First-principles data

With optB88-vdW, we obtain for tetragonal IrLa2O5 in No. 87 (+1.6% biaxial strain in the (100) plane) a density of states within about 0.4 eV of the Fermi level of 0.629 states/eV per atom. With N12, we obtain for rhombohedral Hf3Sc5As8 in No. 166 a density of states within about 0.4 eV of the Fermi level of 0.349 states/eV per atom. Calculations on tetragonal Mo4WSi3 in No. 140 with DFT-PBEsol yield a density of states within about 0.4 eV of the Fermi level of 0.655 states/eV per atom. Calculations on tetragonal Nb12TiTa2 in No. 87 (-0.75% uniaxial strain along [001]) with hybrid DFT (HSE06) yield a density of states within about 0.4 eV of the Fermi level of 1.160 states/eV per atom, an energy relative to the unstrained cell of 0.451 meV/atom and a uniaxial stress, positive in tension of -1.017 GPa. Calculations on triclinic ordered SnZnSe0.25S0.25Te1.5 in No. 2 with DFT (r2SCAN) yield a density of states within about 0.4 eV of the Fermi level of 0.237 states/eV per atom. Calculations on CoCuO4 in I41md (on the lattice of IrCuO4) with DFT (LDA) yield a density of states within about 0.4 eV of the Fermi level of 0.816 states/eV per atom, a spin polarisation near the Fermi level of -25.93 % and a largest spin moment on one atom of 0.983 μB. With DFT-PBEsol, we obtain for ZrCo6Si6 in P6/mmm (+3.38% shear strain between [1-100] and [0001]) a density of states within about 0.4 eV of the Fermi level of 0.644 states/eV per atom, an energy relative to the unstrained cell of 5.353 meV/atom and a shear stress of 4.316 GPa. Calculations on trigonal Y2SrS3 in No. 164 (P3m1 order with 33% unlike pairs) with HSEsol (remark: doubtful: a label or description may not fit the structure that was computed) yield a density of states within about 0.4 eV of the Fermi level of 0.293 states/eV per atom. With DFT-PBEsol, we obtain for Mg2WN3 in C2/c a density of states within about 0.4 eV of the Fermi level of 0.142 states/eV per atom. With DFT (r2SCAN), we obtain for MgScTi4Ni6 in I4/mmm (-0.8% uniaxial strain along [110]) a density of states within about 0.4 eV of the Fermi level of 0.921 states/eV per atom, an energy relative to the unstrained cell of 0.282 meV/atom and a uniaxial stress, positive in tension of -0.781 GPa. With DFT (r2SCAN), we obtain for orthorhombic WO2 in No. 60 (on the lattice of SnO2) a density of states within about 0.4 eV of the Fermi level of 0.387 states/eV per atom. Calculations on orthorhombic In3B3N4P2 in No. 38 with DFT (LDA) yield a density of states within about 0.4 eV of the Fermi level of 0.179 states/eV per atom. Calculations on tetragonal NiFe2Hf3 in No. 139 with DFT-PBEsol yield a density of states within about 0.4 eV of the Fermi level of 0.762 states/eV per atom. Calculations on trigonal Fe3Ti3CN5 in No. 156 (on the lattice of Ti3Al3CN5) with OFR2 yield a density of states within about 0.4 eV of the Fermi level of 0.595 states/eV per atom, a spin polarisation near the Fermi level of -45.17 % and a largest spin moment on one atom of 3.365 μB. Calculations on MgSc5Ni3Au3 in Imm2 with DFT (r2SCAN) yield a density of states within about 0.4 eV of the Fermi level of 0.602 states/eV per atom. Calculations on monoclinic Mo3Nb2Se10 in No. 8 with optB88-vdW yield a density of states within about 0.4 eV of the Fermi level of 0.320 states/eV per atom.